DFT results

With DFT-r2SCAN, we obtain for La6O12Zn2 (Cm) a net spin moment of 0.00 μB per atom.

With DFT-HSE06, we obtain for Zr2ON2 (C2/m) a net spin moment of 0.00 μB per atom.

With r2SCAN+rVV10, we obtain for Ag3Au4 (Immm) a net spin moment of 0.00 μB per atom.

With DFT-r2SCAN, we obtain for B4Mo3TiV2 (Amm2) a net spin moment of 0.00 μB per atom.

Calculations on O5PbSn3 (P21) with DFT-r2SCAN yield a net spin moment of 0.00 μB per atom.

With DFT-HSE06, we obtain for CrO6ScTe (P-31c) a net spin moment of 0.00 μB per atom.

With r2SCAN+rVV10, we obtain for AgFeMo2O8 (C2/m) a net spin moment of 0.00 μB per atom.

With DFT-r2SCAN, we obtain for AgLi3Zn (R3m) a net spin moment of 0.00 μB per atom.